We ran r2SCAN on HgBeS2 (#33) (absolute temperature 600 K) and found that its lattice thermal conductivity along the a axis is 0.98 W/(m K), its lattice thermal conductivity along [010] is 1.0 W/(m K) and its LTC along the c-axis is 0.94 W/(m K).

When Nd3UO6Cl3 (P63/m) (at 300 K) is calculated with r2SCAN, the lattice thermal conductivity along the a axis is 1.1 W/(m K), the lattice thermal conductivity along [010] is 1.1 W/(m K) and the LTC along the c-axis is 2.5 W/(m K).

We ran r2SCAN on MnIn4SnS8 (#160) (absolute temperature 300 K) (remark: metallic, and in good metals electrons carry most of the heat; the lattice part leaves out scattering by electrons, so may be too high) and found that its lattice thermal conductivity is 2.2 W/(m K), its phonon thermal conductivity of the isotopically pure crystal is 2.2 W/(m K), its κL at 100 nm grain size is 1.4 W/(m K), its thermal diffusivity due to phonons is 1.3 mm²/s, its volumetric specific heat at constant volume is 1.67 MJ/(m³ K) and its heat-capacity-weighted phonon–phonon linewidth in per cent of frequency is 3.3.

We ran r2SCAN on CoSF (P2/m) (at 600 K) and found that its lattice thermal conductivity is 4.0 W/(m K), its phonon thermal conductivity of the isotopically pure crystal is 4.0 W/(m K), its κL at 100 nm grain size is 3.3 W/(m K), its thermal diffusivity due to phonons is 1.3 mm²/s, its volumetric specific heat at constant volume is 2.98 MJ/(m³ K) and its heat-capacity-weighted phonon–phonon linewidth in per cent of frequency is 4.1.

We ran r2SCAN on La3AgSiS7 (P63) (at 600 K) and found that its lattice thermal conductivity is 1.2 W/(m K), its phonon thermal conductivity of the isotopically pure crystal is 1.2 W/(m K), its κL at 100 nm grain size is 1.0 W/(m K), its thermal diffusivity due to phonons is 0.69 mm²/s, its volumetric specific heat at constant volume is 1.74 MJ/(m³ K) and its heat-capacity-weighted phonon–phonon linewidth in per cent of frequency is 3.9.

We ran r2SCAN+U on Co2AlO4 (#74) (absolute temperature 600 K) and found that its lattice thermal conductivity is 17 W/(m K), its phonon thermal conductivity of the isotopically pure crystal is 17 W/(m K), its κL at 100 nm grain size is 11 W/(m K), its thermal diffusivity due to phonons is 4.4 mm²/s, its volumetric specific heat at constant volume is 3.94 MJ/(m³ K) and its heat-capacity-weighted phonon–phonon linewidth in per cent of frequency is 1.3.

We ran r2SCAN on PtSi3As2 (#1) (absolute temperature 300 K) and found that its lattice thermal conductivity is 24 W/(m K), its phonon thermal conductivity of the isotopically pure crystal is 24 W/(m K), its κL at 100 nm grain size is 8.3 W/(m K), its thermal diffusivity due to phonons is 13 mm²/s, its volumetric specific heat at constant volume is 1.93 MJ/(m³ K) and its heat-capacity-weighted phonon–phonon linewidth in per cent of frequency is 0.31.

We ran r2SCAN+rVV10 on Cs2Mn3Te4 (Ibam) (at 300 K) and found that its lattice thermal conductivity is 1.0 W/(m K), its phonon thermal conductivity of the isotopically pure crystal is 1.1 W/(m K), its κL at 100 nm grain size is 0.84 W/(m K), its thermal diffusivity due to phonons is 0.90 mm²/s, its volumetric specific heat at constant volume is 1.16 MJ/(m³ K) and its heat-capacity-weighted phonon–phonon linewidth in per cent of frequency is 1.7.

When Ba3Fe3NbSi2O14 (P321) (at 300 K) is calculated with r2SCAN+U, the lattice thermal conductivity along the a axis is 1.7 W/(m K), the lattice thermal conductivity along [010] is 1.7 W/(m K) and the LTC along the c-axis is 2.7 W/(m K).

We ran r2SCAN on TaRu7 (#187) (absolute temperature 600 K) (remark: metallic, and in good metals electrons carry most of the heat; by r2SCAN, their part is 31 W/(m K) at 300 K; the lattice part leaves out scattering by electrons, so may be too high) and found that its lattice thermal conductivity along the a axis is 5.7 W/(m K), its lattice thermal conductivity along [010] is 5.7 W/(m K) and its LTC along the c-axis is 6.9 W/(m K).

We ran r2SCAN+rVV10 on Ba6P3O (#36) (absolute temperature 300 K) (remark: metallic, and in good metals electrons carry most of the heat; the lattice part leaves out scattering by electrons, so may be too high) and found that its lattice thermal conductivity is 1.1 W/(m K), its phonon thermal conductivity of the isotopically pure crystal is 1.1 W/(m K), its κL at 100 nm grain size is 0.84 W/(m K), its thermal diffusivity due to phonons is 1.0 mm²/s, its volumetric specific heat at constant volume is 1.10 MJ/(m³ K) and its heat-capacity-weighted phonon–phonon linewidth in per cent of frequency is 3.1.

When Ba2InOsO6 (#225) (absolute temperature 600 K) is calculated with r2SCAN, the lattice thermal conductivity is 2.9 W/(m K), the phonon thermal conductivity of the isotopically pure crystal is 2.9 W/(m K), the κL at 100 nm grain size is 2.5 W/(m K), the thermal diffusivity due to phonons is 1.0 mm²/s, the volumetric specific heat at constant volume is 2.81 MJ/(m³ K) and the heat-capacity-weighted phonon–phonon linewidth in per cent of frequency is 5.9.